First-principles data

| compound | symmetry | system | method | remark | result |
|---|---|---|---|---|---|
| AlB2-type TaB$_2$ | - | selenium-for-boron substitution (Se$_{B}$), 1/16 substitution | r2SCAN | - | density of states within about 0.4 eV of the Fermi level 0.342 states/eV per atom |
| orthorhombic AlY$_3$C$_3$ | Pmma | - | HSE06 | - | density of states within about 0.4 eV of the Fermi level 0.247 states/eV per atom |
| Ga3Al2P3Sb2 | R3m | Se substituting for Sb (next to 4 Ga), 1 in 8 | HSE06 | - | density of states within about 0.4 eV of the Fermi level 0.146 states/eV per atom |
| ZrTaSeTe3 | P3m1 | neutral Te vacancy (site 1 of 3), 24-atom cell | TM | - | density of states within about 0.4 eV of the Fermi level 0.379 states/eV per atom |
| MgZr3C2 | P63/mmc | neutral Ar interstitial, 36-atom cell | MGGAC | - | density of states within about 0.4 eV of the Fermi level 0.437 states/eV per atom |
| orthorhombic Pt$_2$Ta$_2$SiGe | Pmn2$_1$ | - | optPBE-vdW | - | density of states within about 0.4 eV of the Fermi level 0.532 states/eV per atom |
| trigonal Al$_3$NbTi$_2$ | P-3m1 | tantalum-for-niobium substitution (Ta$_{Nb}$), 1/6 substitution | LDA | - | density of states within about 0.4 eV of the Fermi level 0.706 states/eV per atom |
| monoclinic W$_4$NbS$_{10}$ | Cm | neutral sulfur vacancy (V$_{S}$) (site 6 of 10), supercell size: 30 atoms | rVV10 | - | density of states within about 0.4 eV of the Fermi level 0.285 states/eV per atom |
| cubic InCu$_6$O$_8$ | Fm-3m | - | r2SCAN+rVV10 | - | density of states within about 0.4 eV of the Fermi level 0.427 states/eV per atom |
| rhombohedral Mo$_2$NbHf$_3$N$_6$ | R3 | neutral hafnium vacancy (V$_{Hf}$) (site 1 of 3), supercell size: 48 atoms | EV93 | - | density of states within about 0.4 eV of the Fermi level 0.370 states/eV per atom |
| monoclinic Y$_2$Ca$_3$SrO$_6$ | Cm | - | r2SCAN | - | density of states within about 0.4 eV of the Fermi level 0.190 states/eV per atom; energy of mixing from Ca2YO3 and Sr2YO3 in the P-3m1 structure 12.61 meV/atom |
| orthorhombic Pd$_3$BaGe | Imma | - | optB88-vdW | - | density of states within about 0.4 eV of the Fermi level 0.415 states/eV per atom |
| Ni5AuAgIn5 | Cm | Cu substituting for Ni (site 1 of 3), 1 in 15 | PBEsol | - | density of states within about 0.4 eV of the Fermi level 0.500 states/eV per atom |
| tetragonal Rh$_5$Y$_4$Mg | P4/mmm | - | vdW-DF2 | - | density of states within about 0.4 eV of the Fermi level 0.459 states/eV per atom |
| rhombohedral Ni$_8$Ta$_5$ | R-3m | - | optB88-vdW | - | density of states within about 0.4 eV of the Fermi level 0.780 states/eV per atom |
| Sc3HfAl8 | P3m1 | - | optPBE-vdW | - | density of states within about 0.4 eV of the Fermi level 0.534 states/eV per atom |
| hexagonal Ti$_2$PBi | P6$_3$/mmc | - | mBEEF | - | density of states within about 0.4 eV of the Fermi level 0.506 states/eV per atom |
| tetragonal Ni$_7$Co$_2$Fe$_2$Mn | P4/mmm | - | PBEsol | - | density of states within about 0.4 eV of the Fermi level 0.948 states/eV per atom; spin polarisation near the Fermi level -20.36 %; largest spin moment on one atom 3.113 μB |
| trigonal Sc$_2$Se | P-3m1 | - | MN15-L | - | density of states within about 0.4 eV of the Fermi level 1.031 states/eV per atom |
| orthorhombic MnMoV$_5$Nb | Amm2 | - | PBEsol | - | density of states within about 0.4 eV of the Fermi level 1.077 states/eV per atom; energy of mixing from Nb6MoMn and V6MoMn in the Cmmm structure 31.02 meV/atom |
| monoclinic Ni$_3$PtCo$_2$ | C2/m | neutral platinum vacancy (V$_{Pt}$), supercell size: 36 atoms | optPBE-vdW | - | density of states within about 0.4 eV of the Fermi level 1.273 states/eV per atom; spin polarisation near the Fermi level -62.68 %; net spin moment of the cell 33.45 μB; largest spin moment on one atom 1.767 μB |
| orthorhombic NiTi$_4$C$_2$ | Cmcm | iron-for-nickel substitution (Fe$_{Ni}$), 1/6 substitution | HISS | - | density of states within about 0.4 eV of the Fermi level 0.321 states/eV per atom |
| monoclinic VNbB$_2$ | Pm | - | AM05 | - | density of states within about 0.4 eV of the Fermi level 0.308 states/eV per atom |
| orthorhombic NiCuLaGe$_2$ | Cmme | - | PBEsol | - | density of states within about 0.4 eV of the Fermi level 0.446 states/eV per atom |
| trigonal In$_2$AgNiPd | P3m1 | gold-for-palladium substitution (Au$_{Pd}$) (next to 6 Ag, 2 In and 3 Ni), 1/6 substitution | r2SCAN | - | density of states within about 0.4 eV of the Fermi level 0.456 states/eV per atom |
| triclinic Hf$_3$Ge | P1 | neutral hafnium vacancy (V$_{Hf}$) (next to 3 Ge and 10 Hf), supercell size: 32 atoms | LDA | - | density of states within about 0.4 eV of the Fermi level 0.921 states/eV per atom |
| hexagonal Hf$_2$Sc$_3$Sb$_3$ | P6$_3$/mcm | germanium-for-antimony substitution (Ge$_{Sb}$), 1/12 substitution | PBEsol | - | density of states within about 0.4 eV of the Fermi level 0.652 states/eV per atom |
| monoclinic AuAg$_3$Pd$_4$V$_4$ | C2 | - | r2SCAN | doubtful | density of states within about 0.4 eV of the Fermi level 0.764 states/eV per atom; spin polarisation near the Fermi level 28.42 %; largest spin moment on one atom 1.989 μB |
| orthorhombic Sn$_2$PdCa | Cmcm | - | LDA | - | density of states within about 0.4 eV of the Fermi level 0.367 states/eV per atom |
| rhombohedral MoTi$_4$C$_4$N | R-3m | sulfur-for-nitrogen substitution (S$_{N}$), 1/4 substitution | BLYP | - | density of states within about 0.4 eV of the Fermi level 0.397 states/eV per atom |
| rhombohedral In$_4$Ni$_2$Mg | R-3m | - | GAM | - | density of states within about 0.4 eV of the Fermi level 0.541 states/eV per atom |
| EuHgSnS4 | Ama2 | Al substituting for Hg, 1 in 4 | PBEsol | - | density of states within about 0.4 eV of the Fermi level 1.307 states/eV per atom; spin polarisation near the Fermi level 95.32 %; net spin moment of the cell 27 μB; largest spin moment on one atom 6.692 μB |